When zinc blende Al0.75Sc0.25N with Mg on 4.17% of the cation sites and Si on 4.17% of the cation sites (stress-free, one quasi-random Al32Sc12Si2Mg2N48 cell) is calculated with r²SCAN+rVV10, the Si effective coordination number is 4.0, the average length of bonds to Si is 1.789 Å, the N effective coordination number is 3.8 and the average length of bonds to N is 1.930 Å.